Task: estimate the r²SCAN result for Sn4Ge3C (P-43m) (remark: doubtful: it includes the strain energy of another functional's geometry).
Answer: energy of mixing ΔE_mix (reference states: SnGe and SnC, both in space group F-43m) 158.5 meV/atom